With transition-state theory on HSE06-D3(BJ)//r2SCAN+rVV10, we obtain for the reaction O-SiH3* + O3 → O-SiH2(OOOH)* (oxidant's insertion; following O-H* + SiH3(NiPr2) → O-SiH3* + HNiPr2; the grafted Si is bonded to one O of the surface) on α-cristobalite SiO2(101) with single silanols (one OH per surface Si) at 4.9 per nm² (surface cell area 1.63 nm²) (remark: not checked against measurements; one determinant describes ozone poorly) a log10 r (r in s⁻¹ per free site), from the gas phase at 1 Torr and 100 °C of 0.2, a log10 r (r in s⁻¹ per free site), from the gas phase at 1 Torr and 200 °C of 0.7, a log10 r (r in s⁻¹ per free site), from the gas phase at 1 Torr and 300 °C of 1.0, a log10 r (r in s⁻¹ per free site), from the gas phase at 1 Torr and 400 °C of 1.3, a log10(k/s⁻¹) from the adsorbed state at 100 °C of 7.8 and a log10(k/s⁻¹) from the adsorbed state at 200 °C of 8.7.

With transition-state theory on HSE06-D3(BJ)//r2SCAN+rVV10 with a ωB97M-V cluster correction, we obtain for the etch step (*Si)GeBr3 + HCl(g) → *SiH + GeBr3Cl(g) (HCl breaking the last Ge-Si back bond) on H-terminated Si(111) (one H per surface Si atom) (1.15 nm² supercell) (remark: r2SCAN+rVV10 missed its lab check on barriers) a log₁₀ of the barrier-crossing rate (s⁻¹ per free site) from the gas phase at 25 °C and 1 Torr of -40.4, a log₁₀ of the barrier-crossing rate (s⁻¹ per free site) from the gas phase at 250 °C and 1 Torr of -21.8, a log₁₀ of the barrier-crossing rate (s⁻¹ per free site) from the gas phase at 600 °C and 1 Torr of -11.8, a log10(k/s⁻¹) for barrier crossing from the adsorbed state at 25 °C of -35.1 and a log10(k/s⁻¹) for barrier crossing from the adsorbed state at 250 °C of -15.1.

Calculations on the etch step (*Si)SiCl3 + HCl(g) → *SiH + SiCl4(g) (HCl breaking the last Si-Si back bond; once the site has reacted with 2 HCl) on Si0.5Ge0.5(100)-(2×1) slab with every dimer atom bonded to a single Cl (surface unit cell of 1.22 nm²) with transition-state theory on r2SCAN+rVV10 (remark: this method missed its lab check on barriers; a higher saddle may lie on the way; a lower path may exist; includes the strain of a crowded layer; one random arrangement of the alloy) yield a log10 r (r in s⁻¹ per free site) from the gas phase at 1 Torr, 25 °C of -25.9, a log10 r (r in s⁻¹ per free site) from the gas phase at 1 Torr, 250 °C of -13.6, a log10 r (r in s⁻¹ per free site) from the gas phase at 1 Torr, 600 °C of -6.8, a log10(k/s⁻¹) from the adsorbed state at 25 °C of -19.7 and a log10(k/s⁻¹) from the adsorbed state at 250 °C of -6.4.